rhombohedral Li₂Pd₂Ge in R3̄m, no. 166; DFT-r2SCAN; unscreened plasma frequency along c: 5.18 eV